Task: estimate the HISS result for a Si vacancy near the interface of SiO2 on 4H-SiC(11-20) (5.3 Å into the 4H-SiC from interface 2, at a site bonded to 4 C) (remark: one site in one model; shallow levels aren't counted; the defect moves or rebonds away from this site).
Answer: q(E_F = E_VBM), 4H-SiC 2 e and q at E_F = E_CBM (4H-SiC) -3 e